Computed values

We ran r²SCAN on the 60° perfect dislocation in zinc monoselenide [F4̄3m] (Burgers vector 1/2⟨110⟩, line along ⟨110⟩, glide plane (111), lowest core structure found, dipole array with cores 19 Å apart) (remark: not checked against measurements) and found that its prelogarithmic factor Kb²/4π is 0.316 eV/Å and its dislocation excess volume per unit length (average of Se and Zn cores) is 1.5 Å³/Å. When the Shockley partial with its Burgers vector at 30° to the dislocation line in gallium(III) antimonide [F4̄3m] (Burgers vector 1/6⟨112⟩, line along ⟨110⟩, glide plane (111), core structure: Ga core: glide set, with its core atoms paired along the line; Sb core: glide set, unreconstructed, dipole array with cores 21 Å apart) is calculated with r²SCAN (remark: not checked against measurements), the prelogarithmic factor Kb²/4π is 0.112 eV/Å and the dislocation excess volume per unit length (average of Ga and Sb cores) is 1.9 Å³/Å. When the Frank partial bounding an extrinsic stacking fault in gallium monoarsenide [F4̄3m] (Burgers vector 1/3⟨111⟩, line along ⟨110⟩, fault plane (111), core structure: 5/7 ring, with every atom fourfold, dipole array with cores 20 Å apart) is calculated with r²SCAN (remark: not checked against measurements), the prelogarithmic factor Kb²/4π is 0.342 eV/Å and the dislocation excess volume per unit length (average of As and Ga cores) is 1.7 Å³/Å. When the Frank partial of vacancy type in BN [F-43m] (Burgers vector 1/3⟨111⟩, line along ⟨110⟩, fault plane (111), lowest core structure found, dipole array with cores 12 Å apart) is calculated with r²SCAN (remark: not checked against measurements), the prelogarithmic factor Kb²/4π is 1.013 eV/Å and the dislocation excess volume per unit length (average of B and N cores) is 2.5 Å³/Å.